Relaxed structures from a DFT study of TiAl3 (I4/mmm); D022 structure, in shear on (001) along [110]

They can include metastable forms, forms that only their symmetry keeps from distorting, and reference structures, such as a clean host or a free molecule. Many lattices were held, and may come from another functional.

The crystal (TiAl3), relaxed in r2SCAN with its shear strain held at 1.4% and its other strains free:
{"group": "C2/m", "cell": {"a": 5.404, "b": 5.404, "c": 5.03, "beta": 121.68}, "sites": [["Al", "2d", 0, 0.5, 0.5], ["Al", "4g", 0, 0.2496, 0], ["Ti", "2c", 0, 0, 0.5]]}

The crystal (TiAl3), relaxed in r2SCAN with its shear strain held at 3.5% and its other strains free:
{"group": "C2/m", "cell": {"a": 5.404, "b": 5.404, "c": 4.987, "beta": 120.78}, "sites": [["Al", "2d", 0, 0.5, 0.5], ["Al", "4g", 0, 0.249, 0], ["Ti", "2c", 0, 0, 0.5]]}

The crystal (TiAl3), relaxed in r2SCAN with its shear strain held at 7% and its other strains free:
{"group": "C2/m", "cell": {"a": 5.403, "b": 5.406, "c": 4.924, "beta": 119.19}, "sites": [["Al", "2d", 0, 0.5, 0.5], ["Al", "4g", 0, 0.248, 0], ["Ti", "2c", 0, 0, 0.5]]}

The crystal (TiAl3), relaxed in r2SCAN with its shear strain held at 10.5% and its other strains free:
{"group": "C2/m", "cell": {"a": 5.401, "b": 5.411, "c": 4.872, "beta": 117.52}, "sites": [["Al", "2d", 0, 0.5, 0.5], ["Al", "4g", 0, 0.2471, 0], ["Ti", "2c", 0, 0, 0.5]]}

The crystal (TiAl3), relaxed in r2SCAN with its shear strain held at 14% and its other strains free:
{"group": "C2/m", "cell": {"a": 5.398, "b": 5.416, "c": 4.833, "beta": 115.76}, "sites": [["Al", "2b", 0, 0.5, 0], ["Al", "4h", 0, 0.2461, 0.5], ["Ti", "2a", 0, 0, 0]]}

The crystal (TiAl3), relaxed in r2SCAN with its shear strain held at 17.5% and its other strains free:
{"group": "C2/m", "cell": {"a": 5.4, "b": 5.421, "c": 4.801, "beta": 113.98}, "sites": [["Al", "2b", 0, 0.5, 0], ["Al", "4h", 0, 0.2454, 0.5], ["Ti", "2a", 0, 0, 0]]}

The crystal (TiAl3), relaxed in r2SCAN with its shear strain held at 21% and its other strains free:
{"group": "C2/m", "cell": {"a": 5.402, "b": 5.426, "c": 4.78, "beta": 112.15}, "sites": [["Al", "2b", 0, 0.5, 0], ["Al", "4h", 0, 0.2448, 0.5], ["Ti", "2a", 0, 0, 0]]}

The crystal (TiAl3), relaxed in r2SCAN with its shear strain held at 24.5% and its other strains free:
{"group": "C2/m", "cell": {"a": 5.41, "b": 5.423, "c": 4.769, "beta": 110.32}, "sites": [["Al", "2b", 0, 0.5, 0], ["Al", "4h", 0, 0.2444, 0.5], ["Ti", "2a", 0, 0, 0]]}

The crystal (TiAl3), relaxed in r2SCAN with its shear strain held at 28% and its other strains free:
{"group": "C2/m", "cell": {"a": 5.427, "b": 5.41, "c": 4.77, "beta": 108.52}, "sites": [["Al", "2b", 0, 0.5, 0], ["Al", "4h", 0, 0.2444, 0.5], ["Ti", "2a", 0, 0, 0]]}

The crystal (TiAl3), relaxed in r2SCAN with its shear strain held at 22.75% and its other strains free:
{"group": "C2/m", "cell": {"a": 5.405, "b": 5.426, "c": 4.772, "beta": 111.24}, "sites": [["Al", "2b", 0, 0.5, 0], ["Al", "4h", 0, 0.2446, 0.5], ["Ti", "2a", 0, 0, 0]]}

The crystal (TiAl3), relaxed in PBEsol with its shear strain held at 1.4% and its other strains free:
{"group": "C2/m", "cell": {"a": 5.398, "b": 5.398, "c": 5.028, "beta": 121.66}, "sites": [["Al", "2b", 0, 0.5, 0], ["Al", "4h", 0, 0.2496, 0.5], ["Ti", "2a", 0, 0, 0]]}

The crystal (TiAl3), relaxed in PBEsol with its shear strain held at 3.5% and its other strains free:
{"group": "C2/m", "cell": {"a": 5.398, "b": 5.399, "c": 4.985, "beta": 120.76}, "sites": [["Al", "2b", 0, 0.5, 0], ["Al", "4h", 0, 0.2489, 0.5], ["Ti", "2a", 0, 0, 0]]}

The crystal (TiAl3), relaxed in PBEsol with its shear strain held at 7% and its other strains free:
{"group": "C2/m", "cell": {"a": 5.397, "b": 5.4, "c": 4.923, "beta": 119.17}, "sites": [["Al", "2b", 0, 0.5, 0], ["Al", "4h", 0, 0.2479, 0.5], ["Ti", "2a", 0, 0, 0]]}

The crystal (TiAl3), relaxed in PBEsol with its shear strain held at 10.5% and its other strains free:
{"group": "C2/m", "cell": {"a": 5.397, "b": 5.404, "c": 4.871, "beta": 117.5}, "sites": [["Al", "2b", 0, 0.5, 0], ["Al", "4h", 0, 0.2469, 0.5], ["Ti", "2a", 0, 0, 0]]}

The crystal (TiAl3), relaxed in PBEsol with its shear strain held at 14% and its other strains free:
{"group": "C2/m", "cell": {"a": 5.393, "b": 5.412, "c": 4.83, "beta": 115.73}, "sites": [["Al", "2b", 0, 0.5, 0], ["Al", "4h", 0, 0.246, 0.5], ["Ti", "2a", 0, 0, 0]]}

The crystal (TiAl3), relaxed in PBEsol with its shear strain held at 17.5% and its other strains free:
{"group": "C2/m", "cell": {"a": 5.394, "b": 5.416, "c": 4.798, "beta": 113.96}, "sites": [["Al", "2b", 0, 0.5, 0], ["Al", "4h", 0, 0.2452, 0.5], ["Ti", "2a", 0, 0, 0]]}

The crystal (TiAl3), relaxed in PBEsol with its shear strain held at 21% and its other strains free:
{"group": "C2/m", "cell": {"a": 5.398, "b": 5.419, "c": 4.776, "beta": 112.15}, "sites": [["Al", "2b", 0, 0.5, 0], ["Al", "4h", 0, 0.2445, 0.5], ["Ti", "2a", 0, 0, 0]]}

The crystal (TiAl3), relaxed in PBEsol with its shear strain held at 24.5% and its other strains free:
{"group": "C2/m", "cell": {"a": 5.405, "b": 5.418, "c": 4.766, "beta": 110.31}, "sites": [["Al", "2b", 0, 0.5, 0], ["Al", "4h", 0, 0.2441, 0.5], ["Ti", "2a", 0, 0, 0]]}

The crystal (TiAl3), relaxed in PBEsol with its shear strain held at 28% and its other strains free:
{"group": "C2/m", "cell": {"a": 5.422, "b": 5.405, "c": 4.767, "beta": 108.5}, "sites": [["Al", "2b", 0, 0.5, 0], ["Al", "4h", 0, 0.2441, 0.5], ["Ti", "2a", 0, 0, 0]]}

The crystal (TiAl3), relaxed in PBEsol with its shear strain held at 22.75% and its other strains free:
{"group": "C2/m", "cell": {"a": 5.4, "b": 5.42, "c": 4.769, "beta": 111.22}, "sites": [["Al", "2b", 0, 0.5, 0], ["Al", "4h", 0, 0.2443, 0.5], ["Ti", "2a", 0, 0, 0]]}

The crystal (TiAl3), relaxed in RPBE with its shear strain held at 1.4% and its other strains free:
{"group": "C2/m", "cell": {"a": 5.475, "b": 5.476, "c": 5.099, "beta": 121.67}, "sites": [["Al", "2d", 0, 0.5, 0.5], ["Al", "4g", 0, 0.2496, 0], ["Ti", "2c", 0, 0, 0.5]]}

The crystal (TiAl3), relaxed in RPBE with its shear strain held at 3.5% and its other strains free:
{"group": "C2/m", "cell": {"a": 5.475, "b": 5.476, "c": 5.055, "beta": 120.76}, "sites": [["Al", "2d", 0, 0.5, 0.5], ["Al", "4g", 0, 0.2489, 0], ["Ti", "2c", 0, 0, 0.5]]}

The crystal (TiAl3), relaxed in RPBE with its shear strain held at 7% and its other strains free:
{"group": "C2/m", "cell": {"a": 5.476, "b": 5.478, "c": 4.991, "beta": 119.19}, "sites": [["Al", "2d", 0, 0.5, 0.5], ["Al", "4g", 0, 0.2478, 0], ["Ti", "2c", 0, 0, 0.5]]}

The crystal (TiAl3), relaxed in RPBE with its shear strain held at 10.5% and its other strains free:
{"group": "C2/m", "cell": {"a": 5.476, "b": 5.483, "c": 4.939, "beta": 117.52}, "sites": [["Al", "2d", 0, 0.5, 0.5], ["Al", "4g", 0, 0.2468, 0], ["Ti", "2c", 0, 0, 0.5]]}

The crystal (TiAl3), relaxed in RPBE with its shear strain held at 14% and its other strains free:
{"group": "C2/m", "cell": {"a": 5.474, "b": 5.49, "c": 4.899, "beta": 115.77}, "sites": [["Al", "2b", 0, 0.5, 0], ["Al", "4h", 0, 0.2458, 0.5], ["Ti", "2a", 0, 0, 0]]}

The crystal (TiAl3), relaxed in RPBE with its shear strain held at 17.5% and its other strains free:
{"group": "C2/m", "cell": {"a": 5.478, "b": 5.494, "c": 4.866, "beta": 114.0}, "sites": [["Al", "2b", 0, 0.5, 0], ["Al", "4h", 0, 0.245, 0.5], ["Ti", "2a", 0, 0, 0]]}

The crystal (TiAl3), relaxed in RPBE with its shear strain held at 21% and its other strains free:
{"group": "C2/m", "cell": {"a": 5.48, "b": 5.501, "c": 4.844, "beta": 112.18}, "sites": [["Al", "2b", 0, 0.5, 0], ["Al", "4h", 0, 0.2443, 0.5], ["Ti", "2a", 0, 0, 0]]}

The crystal (TiAl3), relaxed in RPBE with its shear strain held at 24.5% and its other strains free:
{"group": "C2/m", "cell": {"a": 5.495, "b": 5.493, "c": 4.836, "beta": 110.38}, "sites": [["Al", "2b", 0, 0.5, 0], ["Al", "4h", 0, 0.2439, 0.5], ["Ti", "2a", 0, 0, 0]]}

The crystal (TiAl3), relaxed in RPBE with its shear strain held at 28% and its other strains free:
{"group": "C2/m", "cell": {"a": 5.512, "b": 5.482, "c": 4.836, "beta": 108.58}, "sites": [["Al", "2b", 0, 0.5, 0], ["Al", "4h", 0, 0.2441, 0.5], ["Ti", "2a", 0, 0, 0]]}

The crystal (TiAl3), relaxed in RPBE with its shear strain held at 22.68% and its other strains free:
{"group": "C2/m", "cell": {"a": 5.486, "b": 5.499, "c": 4.838, "beta": 111.32}, "sites": [["Al", "2b", 0, 0.5, 0], ["Al", "4h", 0, 0.2441, 0.5], ["Ti", "2a", 0, 0, 0]]}
